{"formula": "In3GaSe2S2", "sg": "P3m1", "case": "(0001)-plane biaxial strain: +4.5%", "xc": "rev-vdW-DF2", "E_strain [meV per atom]": 23.78, "⟨σ∥⟩ (tension positive) [GPa]": 2.969}
{"formula": "Ti2Pt2GeSi", "sg": "P-4m2", "case": "(001)-plane biaxial strain: +0.75%", "xc": "PET-OMat-S (machine-learned potential)", "E_strain [meV per atom]": 1.151, "⟨σ∥⟩ (tension positive) [GPa]": 1.413}
{"formula": "ZrTiSe4", "case": "ultrathin sheet, biaxial in-plane strain ε = +0.8%", "xc": "DFT-LDA", "remark": "doubtful: it includes the strain energy of another functional's geometry", "E_strain [meV per atom]": 9.066}
{"formula": "In5Ga3Se6S2", "sg": "P3m1", "case": "ε = +1.6% along [0001], all other strain components zero", "xc": "PET-MAD-S 1.6+D3(BJ) (machine-learned potential)", "E_strain [meV per atom]": 0.799, "σ_uniaxial (tensile > 0) [GPa]": 0.580}
{"formula": "Ti4N4SO", "sg": "Cm", "case": "under +4.5% shear between [100] and [010]", "xc": "MACE-MPA-0+D3(BJ) (machine-learned potential)", "E_strain [meV per atom]": 1.520, "shear stress [GPa]": 0.650}
{"formula": "BaSrIrO4", "sg": "I4mm", "case": "(001)-plane biaxial strain: -1.2%", "xc": "MACE-MPA-0 (machine-learned potential)", "E_strain [meV per atom]": 2.893, "⟨σ∥⟩ (tension positive) [GPa]": -2.618}
{"formula": "SnZrSe2Te2", "case": "ultrathin sheet, biaxial in-plane strain ε = -1.2%", "xc": "DFT (PBE)", "E_strain [meV per atom]": 2.521, "mean normal membrane stress (tension positive) [N/m]": -0.768}
{"formula": "cinnabar-type HgO", "case": "+1.5% uniaxial strain parallel to [1-100]", "xc": "r2SCAN+D3(BJ)-ATM", "E_strain [meV per atom]": 0.443, "σ_uniaxial (tensile > 0) [GPa]": 0.580}